First-principles data

SevenNet-l3i5 (machine-learned potential) predicts that BiLiO$_{6}$Zr$_{2}$ (P4/mmm) has a V/N of 14.2 Å³/atom. BLYP predicts that a nanosheet of lead monoselenide has a VBM depth below vacuum of 4.44 eV.